Calculations on a two-dimensional (2D) nanosheet of 1T-hafnium(IV) sulfide (layer number N = 1) with PBE+D3(BJ) yield a ΔHf of -1.60 eV/atom.
With vdW-DF-cx, we obtain for a two-dimensional (2D) nanosheet of Mo1 Se1 Te1 (P-3m1) (4 monolayers) a calculated energy band gap of 0.49 eV.
With MACE-MPA-0 (machine-learned potential), we obtain for a carbon-on-nitrogen substitution (next to 6 Zr) in Hf1 N4 Zr3 (Pm-3m) (1 in every 16 substituted) a ΔE_sub of 1.26 eV.
With DFT-PBEsol, we obtain for a neutral germanium-site vacancy in Ge1 O4 Sn1 (Cmmm) (24-atom supercell) a total spin magnetic moment of the cell of 3.988 μB and a largest atomic spin magnetic moment of 0.472 μB.
With DFT-PBEsol, we obtain for the (100) rutile vanadium(IV) oxide surface (P42/mnm) (9.1 Å thick film) (remark: doubtful) a ⟨dNN⟩ of 1.832 Å, a z_max − z_min of the slab's atomic positions of 8.809 Å and a separation of the closest pair of atoms of 1.749 Å.
With DFT-PBEsol, we obtain for C3 Nb4 (R3m) a unit-cell edge length a of 3.116 Å, a c lattice constant of 30.48 Å, a density of 7.922 g cm⁻³, a ⟨dNN⟩ of 2.182 Å and a separation of the closest pair of atoms of 2.135 Å.
Calculations on a neutral nitrogen-site vacancy in WN (tungsten mononitride) (P3m1) (36-atom supercell) with DFT (LDA) yield a DOS within ~0.4 eV of EF of 0.655 states/eV per atom.
Calculations on Ag1 Co5 Pd1 (P21/m) with EAM (force field) yield an atomic volume of 12.7 Å^3/atom.